We ran MACE-MPA-0 (machine-learned potential) on neutral antisite Ga on the As sublattice (Ga(As)) (next to 4 Ga) in AlGa4As5 in Imm2 (30-atom cell, from the pure elements) and found that its energy of formation is 1.32 eV.
We ran DFT-LDA on the neutral C self-interstitial (C(i)) in CsNC in Amm2 (36-atom cell, from the pure elements) (remark: doubtful: it includes the strain energy of another functional's geometry) and found that its energy of formation is -0.14 eV.
When the neutral Se self-interstitial (Se(i)) in Sb4SeTe5 in P-1 (30-atom cell, from the pure elements) is calculated with GGA-PBEsol (remark: doubtful), the energy of formation is 1.35 eV.
When a neutral H interstitial in Al3As3N8 in Pm (28-atom cell, from the pure elements) is calculated with PBE+D3(BJ) (remark: doubtful: it includes the strain energy of another functional's geometry), the energy of formation is -1.20 eV.